Calculated properties

compound & system & functional & remark & shortest W–W bond length [angstrom] & largest bonded W–W distance [angstrom] & r(W_surf–Cl_ads) [angstrom] & r(W_surf–Al_ads) [angstrom] \\
\hline
bare W(110) & surface W atom (bonded to 10 W, and to Cl and Al of the adsorbate; 0.1 Å above the adsorbate-free surface's top heavy atom; one of 2 alike) beside reacted AlCl3 (split into AlCl (on W) and 2 × Cl (on W)), coverage 0.88 per nm² & r²SCAN+rVV10 & other products may be lower & 2.70 & 3.27 & 2.58 & 2.64 \\